crystal & system & theory & number of gauche defects in the tails [per cell] & average number of bonds to the surface [per molecule] & average length of the bonds between the molecule's oxygen and surface copper [angstrom] \\
\hline
unmodified copper (100) & ordered monolayer of the phosphonic acid C4H11O3P (R-PO(OH)2 → RPO3* + H2, R = butyl), 1-molecule cell, 3.94 molecules/nm² & rev-vdW-DF2 & 0 & 4 & 1.97 \\